DFT results

With r²SCAN, we obtain for Fe6GaTe2 (Cmcm) a density of 7.04 g/cm³, an energy above competing phases of 165 meV/atom, a cohesive energy of 3.89 eV/atom and a states at Fermi level of 0.56 per eV per atom.
Calculations on W3TeS5 (Cmc2_1) with HSE yield a calculated band gap of 1.55 eV.